tetragonal ScZr$_{2}$InN (P4/mmm, #123), neutral oxygen in an interstitial position (O$_{\mathrm{i}}$), 30-atom cell
functional: r2SCAN
near-Fermi-level density of states (DOS, window half-width ≈ 0.4 eV): 0.571 states/eV per atom

trigonal YCr$_{2}$O$_{6}$ (P$\bar{3}$1m, #162), nickel replacing chromium (Ni$_{\mathrm{Cr}}$), 1 in 6
functional: LDA
near-Fermi-level density of states (DOS, window half-width ≈ 0.4 eV): 0.474 states/eV per atom
spin polarization near E$_{F}$: 86.13 %
total spin moment m$_{s}$ of the cell: 7 μB
maximum spin magnetic moment on a single atom: 1.236 μB

trigonal Zr$_{3}$Ta$_{3}$Al$_{2}$C$_{4}$ (P3m1, #156)
functional: r2SCAN
near-Fermi-level density of states (DOS, window half-width ≈ 0.4 eV): 0.305 states/eV per atom

tetragonal NbSiSb (P4/nmm, #129), bismuth replacing antimony (Bi$_{\mathrm{Sb}}$), 1 in 8
functional: r2SCAN
near-Fermi-level density of states (DOS, window half-width ≈ 0.4 eV): 0.210 states/eV per atom

hexagonal Au$_{3}$Ag$_{2}$Bi$_{3}$ (P6$_{3}$/mcm, #193), zinc replacing silver (Zn$_{\mathrm{Ag}}$), 1 in 8
functional: HSEsol
near-Fermi-level density of states (DOS, window half-width ≈ 0.4 eV): 0.316 states/eV per atom

tetragonal Hf$_{3}$ZrMn$_{2}$ (P4/mmm, #123)
functional: PBEsol
near-Fermi-level density of states (DOS, window half-width ≈ 0.4 eV): 1.356 states/eV per atom

rhombohedral NiGaF$_{6}$ (R$\bar{3}$, #148), zinc replacing gallium (Zn$_{\mathrm{Ga}}$), 1 in 4
functional: PBEsol
near-Fermi-level density of states (DOS, window half-width ≈ 0.4 eV): 0.254 states/eV per atom
spin polarization near E$_{F}$: 79.56 %
total spin moment m$_{s}$ of the cell: 3 μB
maximum spin magnetic moment on a single atom: 0.771 μB

Sc5As4Se (Immm), neutral Sc vacancy (site 2 of 3), 30-atom cell
functional: PBEsol
near-Fermi-level density of states (DOS, window half-width ≈ 0.4 eV): 0.213 states/eV per atom

rhombohedral Sb$_{3}$Se$_{4}$ (R$\bar{3}$m, #166), bromine replacing selenium (Br$_{\mathrm{Se}}$) (3-fold site), 1 in 16
functional: BEEF-vdW
near-Fermi-level density of states (DOS, window half-width ≈ 0.4 eV): 0.457 states/eV per atom

CaMgCu (Pbcm), In substituting for Mg, 1 in 8
functional: HSE06
near-Fermi-level density of states (DOS, window half-width ≈ 0.4 eV): 0.410 states/eV per atom

orthorhombic In$_{4}$GeS$_{3}$ (Pmmn, #59)
functional: vdW-DF3-opt2
near-Fermi-level density of states (DOS, window half-width ≈ 0.4 eV): 0.253 states/eV per atom

tetragonal Ti$_{2}$ZnSb$_{3}$ (P$\bar{4}$m2, #115), indium replacing zinc (In$_{\mathrm{Zn}}$), 1 in 4
functional: r²SCAN+SOC
near-Fermi-level density of states (DOS, window half-width ≈ 0.4 eV): 0.599 states/eV per atom

TiNbCo5Al (Pmm2), neutral Nb-on-Ti antisite, 32-atom cell
functional: N12
near-Fermi-level density of states (DOS, window half-width ≈ 0.4 eV): 0.793 states/eV per atom

triclinic Mg$_{2}$In$_{2}$La$_{2}$PtLi (P1, #1)
functional: HSE06
near-Fermi-level density of states (DOS, window half-width ≈ 0.4 eV): 0.476 states/eV per atom

trigonal MgY$_{2}$Zn$_{3}$ (P$\bar{3}$m1, #164), lanthanum replacing yttrium (La$_{\mathrm{Y}}$) (site 3 of 3), 1 in 12
functional: r2SCAN
near-Fermi-level density of states (DOS, window half-width ≈ 0.4 eV): 0.476 states/eV per atom

orthorhombic NiAu$_{4}$Cu$_{3}$Sn$_{4}$ (Pmmm, #47)
functional: r2SCAN
near-Fermi-level density of states (DOS, window half-width ≈ 0.4 eV): 0.359 states/eV per atom

tetragonal TiCoRhAl (I$\bar{4}$m2, #119)
functional: HSE06
near-Fermi-level density of states (DOS, window half-width ≈ 0.4 eV): 0.243 states/eV per atom
spin polarization near E$_{F}$: 98.91 %
maximum spin magnetic moment on a single atom: 1.605 μB

orthorhombic SrFeGa$_{4}$ (Pmma, #51), indium replacing gallium (In$_{\mathrm{Ga}}$) (4-fold site), 1 in 16
functional: r2SCAN
near-Fermi-level density of states (DOS, window half-width ≈ 0.4 eV): 0.405 states/eV per atom
spin polarization near E$_{F}$: -31.10 %
total spin moment m$_{s}$ of the cell: 6.673 μB
maximum spin magnetic moment on a single atom: 2.196 μB

orthorhombic Mg$_{6}$Ga$_{5}$Al (Immm, #71)
functional: PBEsol
near-Fermi-level density of states (DOS, window half-width ≈ 0.4 eV): 0.354 states/eV per atom
isotropic shear modulus μ (Hill approximation): 27.11 GPa
Hill Young's modulus E$_{H}$: 69.41 GPa
VRH Poisson's ratio: 0.280
polycrystalline longitudinal elastic wave velocity v$_{l}$: 4.766 km/s
v$_{t}$ (polycrystal): 2.635 km/s

rhombohedral Ca$_{2}$Pt$_{3}$Sb (R$\bar{3}$m, #166)
functional: PBEsol
near-Fermi-level density of states (DOS, window half-width ≈ 0.4 eV): 0.438 states/eV per atom

monoclinic ZrTaIr$_{2}$Si$_{2}$ (P2$_{1}$/m, #11), niobium replacing tantalum (Nb$_{\mathrm{Ta}}$), 1 in 4
functional: OFR2
near-Fermi-level density of states (DOS, window half-width ≈ 0.4 eV): 0.478 states/eV per atom

monoclinic TiAl$_{2}$ (C2/m, #12), cadmium replacing titanium (Cd$_{\mathrm{Ti}}$), 1 in 18
functional: HSE06
near-Fermi-level density of states (DOS, window half-width ≈ 0.4 eV): 0.337 states/eV per atom

Nb5Mo4Cu (P4/mmm), neutral Mo vacancy (8-fold site), 40-atom cell
functional: r²SCAN+SOC
near-Fermi-level density of states (DOS, window half-width ≈ 0.4 eV): 0.820 states/eV per atom

Ca5Au2Sn (Fmmm), neutral Sn vacancy, 32-atom cell
functional: TM
near-Fermi-level density of states (DOS, window half-width ≈ 0.4 eV): 0.681 states/eV per atom

orthorhombic V$_{12}$Pt$_{3}$As (Pmmm, #47), neutral vanadium vacancy (Vac$_{\mathrm{V}}$) (site 4 of 5), 32-atom cell
functional: r²SCAN+SOC
near-Fermi-level density of states (DOS, window half-width ≈ 0.4 eV): 1.028 states/eV per atom

Pt13Ag3 (Amm2), Zn substituting for Ag (next to 1 Ag and 11 Pt), 1 in 6
functional: HISS
near-Fermi-level density of states (DOS, window half-width ≈ 0.4 eV): 0.741 states/eV per atom

NaTlSbCl6 (P312)
functional: LDA
near-Fermi-level density of states (DOS, window half-width ≈ 0.4 eV): 0.288 states/eV per atom

trigonal Pt$_{2}$In$_{3}$ (P$\bar{3}$m1, #164), hafnium replacing indium (Hf$_{\mathrm{In}}$) (6-fold site), 1 in 18
functional: HSE06
near-Fermi-level density of states (DOS, window half-width ≈ 0.4 eV): 0.233 states/eV per atom

cubic MgScNiCu (F$\bar{4}$3m, #216), cadmium replacing scandium (Cd$_{\mathrm{Sc}}$), 1 in 8
functional: PBEsol
near-Fermi-level density of states (DOS, window half-width ≈ 0.4 eV): 0.603 states/eV per atom

tetragonal NiAgIn$_{4}$ (P4/mmm, #123), neutral nickel-on-silver antisite defect (Ni$_{\mathrm{Ag}}$), 24-atom cell
functional: r²SCAN+rVV10
near-Fermi-level density of states (DOS, window half-width ≈ 0.4 eV): 0.403 states/eV per atom

tetragonal Sc$_{2}$Pt$_{4}$ZnSi$_{3}$ (P$\bar{4}$m2, #115)
functional: HSE06
near-Fermi-level density of states (DOS, window half-width ≈ 0.4 eV): 0.418 states/eV per atom

LaCoGa6 (P4/mmm), Ge substituting for Ga (next to 2 Co and 3 Ga), 1 in 24
functional: r2SCAN
near-Fermi-level density of states (DOS, window half-width ≈ 0.4 eV): 0.377 states/eV per atom